[Boltzmann transport in two models of scattering (r²SCAN's bands fitted to HSE06's, with spin-orbit coupling)] Mg3BiSb5 in No. 24, temperature: 900, bands: hse06, doping: 19: dual-sign Seebeck coefficient at 900 K = -253 μV K⁻¹
[Boltzmann transport in two models of scattering (r²SCAN's bands fitted to HSE06's, with spin-orbit coupling)] Mg5Bi2Sb8 in No. 98, temperature: 900, bands: hse06, doping: 19: dual-sign Seebeck coefficient at 900 K = -282 μV K⁻¹
[Boltzmann transport in two models of scattering (r²SCAN's bands fitted to HSE06's, with spin-orbit coupling)] Zr7I6Br8 in No. 146, temperature: 900, bands: hse06, doping: 19: dual-sign Seebeck coefficient at 900 K = 219 μV K⁻¹
[Boltzmann transport in two models of scattering (r²SCAN's bands fitted to HSE06's, with spin-orbit coupling)] BiGeTe3 in No. 148, temperature: 900, bands: hse06, doping: 20: dual-sign Seebeck coefficient at 900 K = 0.0 μV K⁻¹
[Boltzmann transport in two models of scattering (r²SCAN's bands fitted to HSE06's, with spin-orbit coupling)] Na6LaSb3 in R-3m, temperature: 900, bands: hse06, doping: 19: dual-sign Seebeck coefficient at 900 K = 255 μV K⁻¹
[Boltzmann transport in two models of scattering (r²SCAN's bands fitted to HSE06's, with spin-orbit coupling)] CuAu3Ga2Al2Te8 in P-4, temperature: 900, bands: hse06, doping: 19: dual-sign Seebeck coefficient at 900 K = -284 μV K⁻¹